DFT results

PdSO4 (Cc) was studied in r²SCAN + spin-orbit coupling, where its spin-splitting energy ΔE (VB) equals 20 meV, its valence-band linear Rashba/Dresselhaus spin-splitting coefficient equals 0.18 eV Å and its magnitude of the conduction-band spin splitting equals 0.00 meV.